First-principles data

crystal & case & theory & remark & net Bader charge on the molecule [e] & bond length of the molecule [angstrom] & maximum displacement d_max of any glass atom [angstrom] & energy cost of deforming the glass [eV] \\
\hline
SiO2 (amorphous, low density) & one HF molecule, at rest in the lowest-energy site of one cell, centered 2.65 Å from the nearest atom of the pristine glass, shortest contact H–O 1.71 Å & r2SCAN+rVV10 & the glass is a bond-switching model & -0.04 & 0.950 & 0.07 & 0.06 \\